Simulation summary

We ran r2SCAN meta-GGA on YAlSi (Cmcm) (spin-orbit: if heavy) and found that its r2SCAN resistivity of a square wire of width 8 nm at 300 K, including any spin-orbit correction is 25.4 uOhm cm. When LaSeS (P4bm) is calculated with HSE06 hybrid DFT (remark: k-mesh untested), the 300 K lattice thermal conductivity (LTC) along a from the Peierls–Boltzmann equation using HSE06 is 1.64 W m⁻¹ K⁻¹, the phononic thermal conductivity κ$_{ph}$ parallel to the crystallographic b axis at 300 K from the BTE at the HSE06 level is 1.64 W m⁻¹ K⁻¹, the c-axis κ$_{l}$ at T = 300 K obtained by solving the BTE at the HSE06 level is 1.67 W m⁻¹ K⁻¹, the orientation-averaged phonon thermal conductivity at 300 K excluding phonon-isotope scattering (BTE with the HSE06 hybrid functional) is 1.66 W m⁻¹ K⁻¹ and the lattice thermal conductivity along the most conductive direction at 300 K from the Boltzmann transport equation with HSE06 is 1.67 W m⁻¹ K⁻¹. When TlSbSeS (P-1) is calculated with r2SCAN+rVV10, the density is 6.43 g/cm³, the decomposition energy ΔE$_{d}$ (compound minus competing phases) is 15 meV/atom and the crystal binding energy relative to isolated atoms is 3.12 eV/atom. We ran Ziman's formula (on r2SCAN's electron-phonon coupling, with PBEsol's spin-orbit correction) on Al$_{2}$SbTe (P4/mmm) (spin-orbit: if heavy) and found that its phonon-limited TCR at 300 K (r2SCAN, including any SOC correction) is 0.355 % per K.